First-principles data

| Crystal | Symmetry | Method | Remark | Result |
|---|---|---|---|---|
| ordered Sn0.5Si0.25Ge0.25 | No. 186 | HSE06 | doubtful: it includes the strain energy of another functional's geometry | formation enthalpy 0.08 eV per atom |
| ordered Hf1.5Ti1.5Si2 | No. 38 | LDA | doubtful: it includes the strain energy of another functional's geometry | alloy formation enthalpy from the P4/mbm parent compounds Hf3Si2 and Ti3Si2 30.71 meV/atom |